Calculated properties

orthorhombic perovskite barium hafnium sulfide, (001) slab, thickness t = 13.8 Å
functional: PBEsol
electron affinity: 4.6 eV